adsorbed RuH(PF₃) on Al/Ru-terminated RuAl(110) by rev-vdW-DF2 (remark: a ligand is bound by another atom than usual) -> shortest Ru_ads–Ru_surf distance 2.31 angstrom, d_min(Ru–Al), adsorbate Ru to surface Al 2.44 angstrom, d_min(P–Ru), adsorbate P to surface Ru 2.15 angstrom, d_min(H–Ru), adsorbate H to surface Ru 1.81 angstrom, longest F–P bond in the adsorbed species 1.72 angstrom, d(Ru–F) in the adsorbate 2.27 angstrom
Ru(CO)5 adsorbed on Ru(0001) by rev-vdW-DF2 (remark: a ligand is bound by another atom than usual; some starts fell apart, so it may be short-lived) -> shortest Ru_ads–Ru_surf distance 2.70 angstrom, d_min(C–Ru), adsorbate C to surface Ru 1.86 angstrom, d_min(O–Ru), adsorbate O to surface Ru 2.21 angstrom, d(Ru–O) in the adsorbate 2.35 angstrom, longest C–O bond in the adsorbed species 1.24 angstrom, longest Ru–C bond in the adsorbed species 2.01 angstrom